{"formula": "Sc4Fe", "sg": "I4/m", "xc": "r²SCAN", "density [g/cm^3]": 3.723, "average nearest-neighbor distance [Å]": 2.684, "unit cell dimension a [Å]": 8.114, "length of lattice vector c [Å]": 3.194, "average distance from the Fe site to its 8 nearest neighbors [Å]": 2.684}